1. polar Pca2₁ phase of ZrO2 with 3.12 cat.% Ge and 3.12 cat.% Sn, zero stress, single Zr30GeSnO64 SQS, single domain, axis 1 ∥ long axis, axis 3 ∥ P (fluorite reference): r2SCAN+rVV10 (remark: not checked against measurements) second-order elastic constant C11 315 GPa, second-order elastic constant C22 372 GPa, second-order elastic constant C33 371 GPa, second-order elastic constant C23 122 GPa, second-order elastic constant C13 88 GPa, second-order elastic constant C12 118 GPa
2. wurtzite GaN co-doped with Zn (12.5% of cation sites) and Ge (12.5% of cation sites), σ = 0, monodomain, single SQS configuration, Ga36Zn6Ge6N48: LDA (remark: not checked against measurements) second-order elastic constant C11 350 GPa, second-order elastic constant C12 135 GPa, second-order elastic constant C13 100 GPa, second-order elastic constant C33 389 GPa, second-order elastic constant C44 90 GPa
3. HfO2 (polar orthorhombic Pca2₁) doped with Lu on 6.25% of the cation sublattice and charge-balanced by vacancies on 1.56% of O sites, (001) layer strained biaxially by +2%, random alloy modelled by a single Hf30Lu2O63 SQS, no domain walls, long axis as 1 and polarization direction as 3, fluorite taken as the nonpolar reference: r2SCAN (remark: not checked against measurements) second-order elastic constant C11 218 GPa, second-order elastic constant C22 365 GPa, second-order elastic constant C33 359 GPa, second-order elastic constant C23 107 GPa, second-order elastic constant C13 59 GPa, second-order elastic constant C12 65 GPa
4. wz-ZnO with a cation-site Cd concentration of 8.33%, (0001) film, ε_xx = ε_yy = +1%, single SQS cell (Zn44Cd4O48), single ferroelectric domain: r2SCAN (remark: not checked against measurements) second-order elastic constant C11 199 GPa, second-order elastic constant C12 121 GPa, second-order elastic constant C13 107 GPa, second-order elastic constant C33 188 GPa, second-order elastic constant C44 38 GPa
5. charge-compensated Al/Gd co-doped polar orthorhombic Hf0.5Zr0.5O2 (Pca2_1) with Al on 3.12% and Gd on 3.12% of cation sites and vacancies on 1.56% of O sites, zero stress, single Hf15Zr15AlGdO63 SQS, single domain, axis 1 ∥ long axis, axis 3 ∥ P (fluorite reference): PBEsol (remark: not checked against measurements) second-order elastic constant C11 335 GPa, second-order elastic constant C22 371 GPa, second-order elastic constant C33 370 GPa, second-order elastic constant C23 126 GPa, second-order elastic constant C13 106 GPa, second-order elastic constant C12 135 GPa
6. Hf0.25Zr0.75O2 (polar orthorhombic Pca2₁) doped with Ba on 3.12% of the cation sublattice and charge-balanced by vacancies on 1.56% of O sites, zero stress, single Zr24Hf7BaO63 SQS, single domain, axis 1 ∥ long axis, axis 3 ∥ P (fluorite reference): r2SCAN+rVV10 (remark: not checked against measurements) second-order elastic constant C11 363 GPa, second-order elastic constant C22 356 GPa, second-order elastic constant C33 357 GPa, second-order elastic constant C23 116 GPa, second-order elastic constant C13 106 GPa, second-order elastic constant C12 136 GPa
7. Hf0.25Zr0.75O2:Si (Pca2₁, Si on 6.25% of cation sites), zero stress, single Zr23Hf7Si2O64 SQS, single domain, axis 1 ∥ long axis, axis 3 ∥ P (fluorite reference): r2SCAN+rVV10 (remark: not checked against measurements; a more distorted form of the stress-free polar phase is lower) second-order elastic constant C11 301 GPa, second-order elastic constant C22 384 GPa, second-order elastic constant C33 377 GPa, second-order elastic constant C23 139 GPa, second-order elastic constant C13 92 GPa, second-order elastic constant C12 127 GPa
8. wurtzite GaN co-doped with Li (4.17% of cation sites) and Ta (4.17% of cation sites), σ = 0, monodomain, single SQS configuration, Ga44Li2Ta2N48: r2SCAN+rVV10 (remark: not checked against measurements) second-order elastic constant C11 336 GPa, second-order elastic constant C12 131 GPa, second-order elastic constant C13 98 GPa, second-order elastic constant C33 359 GPa, second-order elastic constant C44 89 GPa
9. cation–anion codoped Pca2₁ Hf0.5Zr0.5O2 (Y on 3.12% of cation sites, F on 1.56% of anion sites), zero stress, single Zr16Hf15YO63F SQS, single domain, axis 1 ∥ long axis, axis 3 ∥ P (fluorite reference): HSE06 (remark: not checked against measurements) second-order elastic constant C11 361 GPa, second-order elastic constant C22 408 GPa, second-order elastic constant C33 400 GPa, second-order elastic constant C23 132 GPa, second-order elastic constant C13 103 GPa, second-order elastic constant C12 138 GPa
10. Hf0.5Zr0.5O2:Sn (Pca2₁, Sn on 6.25% of cation sites), (111) layer strained biaxially by +2%, random alloy modelled by a single Hf15Zr15Sn2O64 SQS, no domain walls, long axis as 1 and polarization direction as 3, fluorite taken as the nonpolar reference: PBEsol (remark: not checked against measurements) second-order elastic constant C11 246 GPa, second-order elastic constant C22 354 GPa, second-order elastic constant C33 350 GPa, second-order elastic constant C23 105 GPa, second-order elastic constant C13 56 GPa, second-order elastic constant C12 86 GPa
11. Hf0.25Zr0.75O2 (polar orthorhombic Pca2₁) doped with Ca on 6.25% of the cation sublattice and charge-balanced by vacancies on 3.12% of O sites, zero stress, single Zr23Hf7Ca2O62 SQS, single domain, axis 1 ∥ long axis, axis 3 ∥ P (fluorite reference): PBEsol (remark: not checked against measurements) second-order elastic constant C11 338 GPa, second-order elastic constant C22 350 GPa, second-order elastic constant C33 355 GPa, second-order elastic constant C23 123 GPa, second-order elastic constant C13 114 GPa, second-order elastic constant C12 140 GPa
12. polar orthorhombic (Pca21) Hf0.5Zr0.5O2 with Y on 6.25% of the cation sites and W on 3.12% of the cation sites, stress-free, one quasi-random Zr15Hf14Y2WO64 cell, single domain, axis 1 the long one and 3 along the polarization as counted from fluorite: PBEsol (remark: not checked against measurements) second-order elastic constant C11 355 GPa, second-order elastic constant C22 373 GPa, second-order elastic constant C33 364 GPa, second-order elastic constant C23 125 GPa, second-order elastic constant C13 110 GPa, second-order elastic constant C12 140 GPa
13. wurtzite AlN co-doped with Sr (12.5% of cation sites) and Hf (12.5% of cation sites), σ = 0, monodomain, single SQS configuration, Al36Sr6Hf6N48: LDA (remark: not checked against measurements) second-order elastic constant C11 277 GPa, second-order elastic constant C12 131 GPa, second-order elastic constant C13 113 GPa, second-order elastic constant C33 253 GPa, second-order elastic constant C44 78 GPa
14. ZrO2 (polar orthorhombic Pca2₁) doped with Y on 12.5% of the cation sublattice and charge-balanced by vacancies on 3.12% of O sites, (001) layer strained biaxially by 0%, random alloy modelled by a single Zr28Y4O62 SQS, no domain walls, long axis as 1 and polarization direction as 3, fluorite taken as the nonpolar reference: r2SCAN (remark: not checked against measurements; a more distorted form of the stress-free polar phase is lower) second-order elastic constant C11 328 GPa, second-order elastic constant C22 360 GPa, second-order elastic constant C33 374 GPa, second-order elastic constant C23 130 GPa, second-order elastic constant C13 110 GPa, second-order elastic constant C12 135 GPa
15. polar orthorhombic (Pca21) ZrO2 with Zn on 6.25% of the cation sites and Mo on 6.25% of the cation sites, stress-free, one quasi-random Zr28Zn2Mo2O64 cell, single domain, axis 1 the long one and 3 along the polarization as counted from fluorite: r2SCAN+rVV10 (remark: not checked against measurements) second-order elastic constant C11 304 GPa, second-order elastic constant C22 351 GPa, second-order elastic constant C33 353 GPa, second-order elastic constant C23 116 GPa, second-order elastic constant C13 86 GPa, second-order elastic constant C12 113 GPa
16. polar Pca2₁ phase of HfO2 with 3.12 cat.% Mg and 6.25 cat.% Ta, zero stress, single Hf29Ta2MgO64 SQS, single domain, axis 1 ∥ long axis, axis 3 ∥ P (fluorite reference): PBEsol (remark: not checked against measurements) second-order elastic constant C11 379 GPa, second-order elastic constant C22 392 GPa, second-order elastic constant C33 383 GPa, second-order elastic constant C23 127 GPa, second-order elastic constant C13 112 GPa, second-order elastic constant C12 147 GPa
17. polar orthorhombic (Pca21) ZrO2 with Sc on 6.25% of the cation sites and H on 3.12% of the anion sites, stress-free, one quasi-random Zr30Sc2O62H2 cell, single domain, axis 1 the long one and 3 along the polarization as counted from fluorite: HSE06 (remark: not checked against measurements) second-order elastic constant C11 347 GPa, second-order elastic constant C22 391 GPa, second-order elastic constant C33 391 GPa, second-order elastic constant C23 128 GPa, second-order elastic constant C13 99 GPa, second-order elastic constant C12 131 GPa
18. polar Pca2₁ phase of HfO2 with 12.5 cat.% Al and 6.25 cat.% Mo, zero stress, single Hf26Al4Mo2O64 SQS, single domain, axis 1 ∥ long axis, axis 3 ∥ P (fluorite reference): r2SCAN+rVV10 (remark: not checked against measurements) second-order elastic constant C11 252 GPa, second-order elastic constant C22 352 GPa, second-order elastic constant C33 375 GPa, second-order elastic constant C23 116 GPa, second-order elastic constant C13 65 GPa, second-order elastic constant C12 95 GPa
19. polar orthorhombic (Pca21) ZrO2 with Na on 6.25% of the cation sites and compensating vacancies on 4.69% of the O sites, stress-free, one quasi-random Zr30Na2O61 cell, single domain, axis 1 the long one and 3 along the polarization as counted from fluorite: HSE06 (remark: not checked against measurements) second-order elastic constant C11 316 GPa, second-order elastic constant C22 349 GPa, second-order elastic constant C33 358 GPa, second-order elastic constant C23 119 GPa, second-order elastic constant C13 95 GPa, second-order elastic constant C12 120 GPa
20. Mg-doped polar orthorhombic (Pca2_1) Hf0.5Zr0.5O2 with Mg on 3.12% of cation sites, compensating vacancies on 1.56% and uncompensated vacancies on 1.56% of the O sites, zero stress, single Zr16Hf15MgO62 SQS, single domain, axis 1 ∥ long axis, axis 3 ∥ P (fluorite reference): HSE06 (remark: not checked against measurements) second-order elastic constant C11 322 GPa, second-order elastic constant C22 394 GPa, second-order elastic constant C33 391 GPa, second-order elastic constant C23 124 GPa, second-order elastic constant C13 91 GPa, second-order elastic constant C12 122 GPa
21. polar orthorhombic (Pca21) ZrO2 with Tm on 6.25% of the cation sites and compensating vacancies on 1.56% of the O sites, stress-free, one quasi-random Zr30Tm2O63 cell, single domain, axis 1 the long one and 3 along the polarization as counted from fluorite: r2SCAN (remark: not checked against measurements) second-order elastic constant C11 340 GPa, second-order elastic constant C22 375 GPa, second-order elastic constant C33 375 GPa, second-order elastic constant C23 126 GPa, second-order elastic constant C13 105 GPa, second-order elastic constant C12 136 GPa
22. polar Pca2₁ phase of Hf0.5Zr0.5O2 with 6.25 cat.% Si and 6.25 cat.% Ce, zero stress, single Hf14Zr14Si2Ce2O64 SQS, single domain, axis 1 ∥ long axis, axis 3 ∥ P (fluorite reference): LDA (remark: not checked against measurements) second-order elastic constant C11 332 GPa, second-order elastic constant C22 348 GPa, second-order elastic constant C33 348 GPa, second-order elastic constant C23 121 GPa, second-order elastic constant C13 123 GPa, second-order elastic constant C12 134 GPa
23. cation–anion codoped Pca2₁ Hf0.5Zr0.5O2 (Ga on 3.12% of cation sites, F on 1.56% of anion sites), zero stress, single Zr16Hf15GaO63F SQS, single domain, axis 1 ∥ long axis, axis 3 ∥ P (fluorite reference): HSE06 (remark: not checked against measurements) second-order elastic constant C11 341 GPa, second-order elastic constant C22 402 GPa, second-order elastic constant C33 403 GPa, second-order elastic constant C23 130 GPa, second-order elastic constant C13 96 GPa, second-order elastic constant C12 128 GPa